Crystal	System	Method	Remark	Standard deviation of the whole ESR pattern from In, Ga and H hyperfine splittings [mT]	Standard deviation of the whole ESR pattern from In, Ga and H hyperfine splittings (without the nucleus that adds most) [mT]	Participation ratio of the spin (as a share of a cell of about 170 atoms)
a-InGaZnO4 (cooling rate 3 K/ps)	interstitial H (charge 0; as H on metal; nearest metals Zn at 1.7 Å, Ga at 2.1 Å, Zn at 2.8 Å, Ga at 3.2 Å and In at 3.4 Å)	HSE06 on r2SCAN geometries	not checked against measurements; a learned potential made the glass; this form is never the stable one in HSE06	17.9	4.8	0.033